Computed values

At the r²SCAN on HSE06 geometries level, Ca on the Al site complexed with Ga on the Al site (Ca_Al–Ga_Al) in AlN (charge 0, spin 1/2, about C1 symmetry, nucleus: Al with 4 N at 1.87 to 1.90 Å, 4.51 Å from the atom with the most spin) (remark: rough, as it's sensitive to the k-mesh; the isotropic part lacks core polarization) shows a ²⁷Al Fermi contact coupling A_iso of 2.92 MHz and a ²⁷Al dipolar hyperfine coupling b (A_∥ = a_iso + 2b) of 1.74 MHz.

At the hybrid DFT (HSE06) level, C on the O site complexed with C on the O site (C_O–C_O) in alpha-Al2O3 (charge +1, spin 1/2, about C1 symmetry, nucleus: Al with 5 O at 1.84 to 2.02 Å and 1 C at 2.10 Å, 3.0 Å from the atom with the most spin) (remark: the isotropic part lacks core polarization) shows a ²⁷Al Fermi contact coupling A_iso of 162 MHz and a ²⁷Al dipolar hyperfine coupling b (A_∥ = a_iso + 2b) of 11.3 MHz.